Calculations on Cr2(PO4)(P2O7) in C2/c with r2SCAN+U yield a √⟨u²⟩ per Cartesian component for Cr at 0 K of 0.037 angstrom, a √⟨u²⟩ per Cartesian component for P at 0 K of 0.039 angstrom and a √⟨u²⟩ per Cartesian component for O at 0 K of 0.057 angstrom.

With r²SCAN, we obtain for magnesium ditantalate (MgTa2O6) in Pmn2_1 a √⟨u²⟩ per Cartesian component for Mg at 0 K of 0.053 angstrom, a √⟨u²⟩ per Cartesian component for Ta at 0 K of 0.027 angstrom and a √⟨u²⟩ per Cartesian component for O at 0 K of 0.054 angstrom.

With r²SCAN, we obtain for YCu2O4 in I4_1/a a √⟨u²⟩ per Cartesian component for Y at 0 K of 0.034 angstrom, a √⟨u²⟩ per Cartesian component for Cu at 0 K of 0.037 angstrom and a √⟨u²⟩ per Cartesian component for O at 0 K of 0.053 angstrom.

Calculations on wurtzite-stannite Cu2MgSiS4 with r²SCAN yield a √⟨u²⟩ per Cartesian component for Cu at 0 K of 0.053 angstrom, a √⟨u²⟩ per Cartesian component for Mg at 0 K of 0.061 angstrom, a √⟨u²⟩ per Cartesian component for Si at 0 K of 0.048 angstrom and a √⟨u²⟩ per Cartesian component for S at 0 K of 0.050 angstrom.